1. famatinite-type InGa3N4, neutral Ga on the In site (GaIn), 32-atom supercell, referenced to the pure elements: hybrid DFT (HSE06) (remark: doubtful: it includes the strain energy of another functional's geometry) formation energy -1.2 eV